DFT results

According to DFT-r2SCAN, NiAl14 (space group P42/mnm) has an Im ε_inter at ħω = 0.5 eV of 324, an Im ε_inter at ħω = 0.75 eV of 189, an Im ε_inter at ħω = 1 eV of 129, an Im ε_inter at ħω = 1.25 eV of 78, an Im ε_inter at ħω = 1.5 eV of 50 and an Im ε_inter at ħω = 2 eV of 25.
According to DFT-r2SCAN, NiTc₃P₄ (space group Pm) has an Im ε_inter at ħω = 3 eV of 15 and an Im ε_inter at ħω = 5 eV of 15.
According to DFT-r2SCAN, InPt₄Tb (space group F4̄3m) has an Im ε_inter at ħω = 3 eV of 14 and an Im ε_inter at ħω = 5 eV of 7.3.
At the DFT-r2SCAN level, SnPd₅Ca (space group P4/mmm) shows an Im ε_inter at ħω = 3 eV of 12 and an Im ε_inter at ħω = 5 eV of 6.5.
According to DFT-r2SCAN, SrAg3Ga (space group I4mm) has an Im ε_inter at ħω = 3 eV of 3.2 and an Im ε_inter at ħω = 5 eV of 4.0.
According to DFT-r2SCAN, GaPd₈Sb₂ (space group Immm) has an Im ε_inter at ħω = 3 eV of 9.2 and an Im ε_inter at ħω = 5 eV of 6.4.
According to r²SCAN+rVV10, Y2GaSb (space group Cmcm) has an Im ε_inter at ħω = 0.5 eV of 12, an Im ε_inter at ħω = 0.75 eV of 16, an Im ε_inter at ħω = 1 eV of 15, an Im ε_inter at ħω = 1.25 eV of 14, an Im ε_inter at ħω = 1.5 eV of 14 and an Im ε_inter at ħω = 2 eV of 14.
According to r²SCAN+rVV10, Y₆GeAs₂Te₃ (space group C2/m) has an Im ε_inter at ħω = 3 eV of 8.1 and an Im ε_inter at ħω = 5 eV of 9.9.
At the DFT-r2SCAN level, RhZrMg (space group Pnma) shows an Im ε_inter at ħω = 0.5 eV of 61, an Im ε_inter at ħω = 0.75 eV of 36, an Im ε_inter at ħω = 1 eV of 28, an Im ε_inter at ħω = 1.25 eV of 25, an Im ε_inter at ħω = 1.5 eV of 25 and an Im ε_inter at ħω = 2 eV of 17.
According to DFT-r2SCAN, Ir4SiP (space group P4/mmm) has an Im ε_inter at ħω = 0.5 eV of 36, an Im ε_inter at ħω = 0.75 eV of 35, an Im ε_inter at ħω = 1 eV of 14, an Im ε_inter at ħω = 1.25 eV of 7.4, an Im ε_inter at ħω = 1.5 eV of 4.4 and an Im ε_inter at ħω = 2 eV of 3.8.
According to DFT-r2SCAN, In₁₂ZnCa₃ (space group P4/mmm) has an Im ε_inter at ħω = 0.5 eV of 126, an Im ε_inter at ħω = 0.75 eV of 114, an Im ε_inter at ħω = 1 eV of 78, an Im ε_inter at ħω = 1.25 eV of 49, an Im ε_inter at ħω = 1.5 eV of 33 and an Im ε_inter at ħω = 2 eV of 15.
According to DFT-r2SCAN, Y3InO (space group C2/c) has an Im ε_inter at ħω = 0.5 eV of 44, an Im ε_inter at ħω = 0.75 eV of 32, an Im ε_inter at ħω = 1 eV of 28, an Im ε_inter at ħω = 1.25 eV of 17, an Im ε_inter at ħω = 1.5 eV of 17 and an Im ε_inter at ħω = 2 eV of 13.
At the r²SCAN+rVV10 level, YSe₂S (space group Cmcm) shows an Im ε_inter at ħω = 3 eV of 2.8 and an Im ε_inter at ħω = 5 eV of 7.7.
At the DFT-r2SCAN level, Ga₅Ag₃La₂ (space group Ibam) shows an Im ε_inter at ħω = 0.5 eV of 84, an Im ε_inter at ħω = 0.75 eV of 50, an Im ε_inter at ħω = 1 eV of 30, an Im ε_inter at ħω = 1.25 eV of 21, an Im ε_inter at ħω = 1.5 eV of 20 and an Im ε_inter at ħω = 2 eV of 18.
At the DFT-r2SCAN level, Pt₂Ru (space group I4/mmm) shows an Im ε_inter at ħω = 3 eV of 16 and an Im ε_inter at ħω = 5 eV of 5.2.
According to DFT-r2SCAN, Ga₂Ag₂Sr (space group I4/mmm) has an Im ε_inter at ħω = 3 eV of 5.8 and an Im ε_inter at ħω = 5 eV of 5.8.
According to DFT-r2SCAN, Al₄Au₃La₂Sb (space group P4̄m2) has an Im ε_inter at ħω = 3 eV of 14 and an Im ε_inter at ħω = 5 eV of 7.8.
At the DFT-r2SCAN level, Cu₄PdZr (space group F4̄3m) shows an Im ε_inter at ħω = 3 eV of 12 and an Im ε_inter at ħω = 5 eV of 7.6.
At the DFT-r2SCAN level, Ag₅TeO₄ (space group C2/m) shows an Im ε_inter at ħω = 0.5 eV of 0.49, an Im ε_inter at ħω = 0.75 eV of 3.7, an Im ε_inter at ħω = 1 eV of 9.4, an Im ε_inter at ħω = 1.25 eV of 5.6, an Im ε_inter at ħω = 1.5 eV of 4.4 and an Im ε_inter at ħω = 2 eV of 3.2.
According to DFT-r2SCAN, AgZn2Ga8 (space group C2/m) has an Im ε_inter at ħω = 0.5 eV of 129, an Im ε_inter at ħω = 0.75 eV of 102, an Im ε_inter at ħω = 1 eV of 72, an Im ε_inter at ħω = 1.25 eV of 58, an Im ε_inter at ħω = 1.5 eV of 43 and an Im ε_inter at ħω = 2 eV of 31.
At the DFT-r2SCAN level, V3Cr3Mn2 (space group Pmmm) shows an Im ε_inter at ħω = 3 eV of 25 and an Im ε_inter at ħω = 5 eV of 12.
At the DFT-r2SCAN level, Al₃Rh₂Y (space group P6/mmm) shows an Im ε_inter at ħω = 3 eV of 6.1 and an Im ε_inter at ħω = 5 eV of 8.3.
According to DFT-r2SCAN, Au₃CuMg (space group C2/c) has an Im ε_inter at ħω = 0.5 eV of 95, an Im ε_inter at ħω = 0.75 eV of 36, an Im ε_inter at ħω = 1 eV of 25, an Im ε_inter at ħω = 1.25 eV of 16, an Im ε_inter at ħω = 1.5 eV of 9.8 and an Im ε_inter at ħω = 2 eV of 5.3.
According to DFT-r2SCAN, Sn₃InSr₄ (space group Pmm2) has an Im ε_inter at ħω = 0.5 eV of 6.0, an Im ε_inter at ħω = 0.75 eV of 6.5, an Im ε_inter at ħω = 1 eV of 8.5, an Im ε_inter at ħω = 1.25 eV of 8.4, an Im ε_inter at ħω = 1.5 eV of 11 and an Im ε_inter at ħω = 2 eV of 14.